Simulation summary

r2SCAN run on self-trapped holes (a peroxide at charge +2) in amorphous In-Ga-Zn oxide (In:Ga:Zn = 3:2:1), on atoms within a few Å of an O site at the top of the valence band, originally bonded to Zn at 1.90 Å, Ga at 1.90 Å, Zn at 1.97 Å, In at 2.18 Å, Fermi level at the conduction band minimum, against the perfect film (remark: a learned potential made the glass; not checked against measurements, and a related check on crystals missed; one site in one model; the holes would rather be in the valence band) finished: formation energy at charge +2 = 2.73 eV
r2SCAN run on interstitial H near the interface of nitrided SiO2 on 4H-SiC(11-20), 1.5 Å into the amorphous SiO2 from interface 2, bonded to 1 N at charge +1, bonded to 1 Si at charge -1, Fermi level at the VBM of 4H-SiC, against H2 molecules (remark: one site in one model; its depth differs with its charge; not checked against measurements) finished: formation energy of the defect with charge q = +1 = -0.98 eV